Compound & Symmetry & Case & Theory & Remark & D(E) averaged from about 0.4 eV below to about 0.4 eV above EF [states/eV per atom] \\
\hline
Ba₃Zn₄Si₄ & Immm & neutral V_{Zn} (3-fold site), 33-site supercell & DFT-PBEsol & - & 0.390 \\
Hf₄NbC₂N₃ & Cm & neutral V_{Hf} (site 4 of 4), 30-site supercell & DFT (LDA) & - & 0.239 \\
Mo₂Sn₂Se₅S₃ & Pm & - & DFT-PBEsol & - & 0.394 \\
Ca₃AuIn₃Ge₂ & P31m & neutral V_{Ge}, 27-site supercell & AM05 & - & 0.286 \\
Co₂Te₂ClBr & Pmm2 & - & rVV10 & doubtful & 0.885 \\
GeSi₁₂C & R3m & - & DFT-r2SCAN & - & 0.042 \\
MgCu₄P₂ & P4₂/mnm & - & DFT-r2SCAN & - & 0.142 \\
PtAgBi₆ & R3̄ & neutral V_{Ag}, 32-site supercell & DFT-PBEsol & - & 0.511 \\
MgTaNi₂ & P4/mmm & Ti_{Ta}, 1 out of 8 & DFT-PBEsol & - & 0.700 \\
Sc₅Ag₄Al & P4/mmm & neutral V_{Ag} (14-fold site), 40-site supercell & DFT-PBEsol & - & 0.960 \\
Y₄AsPSe₂ & P2/m & neutral V_{Y} (next to 1 As, 2 P and 3 Se), 32-site supercell & DFT-r2SCAN & - & 0.271 \\
Ti3NTe & Cmcm & neutral Te-on-Ti antisite (site 1 of 2), 30-atom cell & r2SCAN+SOC & - & 0.628 \\